Co on the Si site in sinoite (Si2N2O) (-2 charge state, S = 3/2, symmetry close to C1) was studied in PBEsol on HSE06 geometries, where its total spin population on the Co atoms equals 2.45 electrons, its total spin population on the N atoms equals 0.32 electrons, its total spin population on the O atoms equals 0.14 electrons and its total spin population on the Si atoms equals 0.08 electrons.
Within r2SCAN on HSE06 geometries, Co on the Ti site in anatase TiO2 (+2 charge state, S = 3/2, symmetry close to C1) (remark: a lower, rearranged state exists) is found to have a total spin population on the Co atoms of 1.08 electrons, a total spin population on the O atoms of 1.98 electrons and a total spin population on the Ti atoms of -0.06 electrons.